Calculated properties

thermal ALD of CoSi2 on Co/Si-terminated CoSi2(110) using CoH(PF3)4 and then SiH3Cl, doses: 10 Pa for 2 s then 100 Pa for 10 s, with 5 s purges; a mean-field microkinetic model on RPBE//rev-vdW-DF2 (worse than guessing on published processes) (remark: this model missed its lab check; growth from the precursor alone may be false; some by-products' volatility is assumed; saturation is unsure, as dense layers rebuild the surface; no growth of CoSi2; that may be false, as this functional puts deposition too far uphill); net Co growth per cycle (200 °C): 0.00 atoms/nm²; net Si growth per cycle (200 °C): 0.00 atoms/nm²; net Co growth per cycle (300 °C): 0.00 atoms/nm²; net Si growth per cycle (300 °C): 0.00 atoms/nm²; net Co growth per cycle (400 °C): 0.00 atoms/nm²; net Si growth per cycle (400 °C): 0.00 atoms/nm²